First-principles data

compound  theory  remark  result
dissociation step *Mo(C$_{2}$H$_{5}$)F$_{2}$ → *MoF$_{2}$ + *C$_{2}$H$_{5}$ on the (110) facet of Mo  rev-vdW-DF2  this method missed its lab check  E$_{a}$ from the adsorbed reactant 0.36 eV
the reaction CH3OH* → CH3* + OH* on Si-terminated hexagonal MoSi2(10-11)  RPBE//rev-vdW-DF2  a structure isn't fully relaxed  E$_{a}$ from the adsorbed reactant 0.96 eV; apparent activation barrier, referenced to the gas-phase reactant 0.91 eV
loss of one H atom from adsorbed CH$_{3}$C(CH)CC(CH$_{2}$)CH$_{3}$ to the Ru(10$\bar{1}$1) surface, leaving CH$_{3}$C(CH)CC(CH)CH$_{3}$* and H*  RPBE//rev-vdW-DF2  -  E$_{a}$ from the adsorbed reactant 0.50 eV
loss of one H atom from adsorbed CH$_{3}$CH$_{2}$CH$_{2}$ to the Rh(111) surface, leaving CH$_{3}$CH$_{2}$CH* and H*  optB88-vdW//rev-vdW-DF2  the same calculation in rev-vdW-DF2 missed its lab check  E$_{a}$ from the adsorbed reactant 0.27 eV
H loss from SiHI$_{2}$* to give SiI$_{2}$* and H* on Si-terminated C49-TiSi$_{2}$(021) (a axis shortest, b axis longest)  r²SCAN+rVV10//rev-vdW-DF2  the same calculation in rev-vdW-DF2 missed its lab check; the surface itself rearranges; a lower path, on which other bonds change too, may exist  E$_{a}$ from the adsorbed reactant 0.57 eV
the reaction CFO* → CF* + O* on Ir(211)  rev-vdW-DF2  this method missed its lab check  E$_{a}$ from the adsorbed reactant 1.58 eV
loss of one H atom from adsorbed CH$_{3}$NHCH$_{2}$ to the Co(0001) surface, leaving CH$_{3}$NHCH* and H*  optB88-vdW//rev-vdW-DF2  the same calculation in rev-vdW-DF2 missed its lab check  E$_{a}$ from the adsorbed reactant 0.56 eV
dissociation step *W(OH)Cl$_{4}$ → *WCl$_{4}$ + *OH on the (110) facet of W  rev-vdW-DF2  this method missed its lab check  E$_{a}$ from the adsorbed reactant 0.15 eV
Al(N(CH$_{3}$)$_{2}$)I* → AlI* + N(CH$_{3}$)$_{2}$* on the Al-terminated Al$_{3}$Ta(110) surface  rev-vdW-DF2  this method missed its lab check  E$_{a}$ from the adsorbed reactant 1.13 eV
decomposition of adsorbed CH$_{2}$NCC to adsorbed CH$_{2}$ and adsorbed CCN on Ni/Si-terminated NiSi(111)  r²SCAN+rVV10//rev-vdW-DF2  the same calculation in rev-vdW-DF2 missed its lab check  E$_{a}$ from the adsorbed reactant 1.50 eV
elementary step AlBrI$_{3}$* → AlI$_{3}$* + Br* on the Al-terminated (110) surface of γ-TiAl  optB88-vdW//rev-vdW-DF2  the same calculation in rev-vdW-DF2 missed its lab check; a reactant or product has no intact minimum  E$_{a}$ from the adsorbed reactant 0.46 eV
the reaction SiH3I* → SiH2I* + H* on Si-terminated IrSi(011) (axes b < a < c)  r²SCAN+rVV10//rev-vdW-DF2  the same calculation in rev-vdW-DF2 missed its lab check; the saddle has no imaginary mode on a rigid slab; it probably has a faster way to split; the saddle is mainly another motion than the bond's breaking  E$_{a}$ from the adsorbed reactant 0.02 eV; apparent activation barrier, referenced to the gas-phase reactant -0.66 eV
surface dissociation step AlHCl* + * → AlCl* + H* on Al/Ni-terminated NiAl(110)  r²SCAN+rVV10//rev-vdW-DF2  the same calculation in rev-vdW-DF2 missed its lab check  E$_{a}$ from the adsorbed reactant 0.06 eV